Simulation summary

YScAl2O6 [P-3m1] by DFT-PBE -> effective mass of electrons 0.42 m_0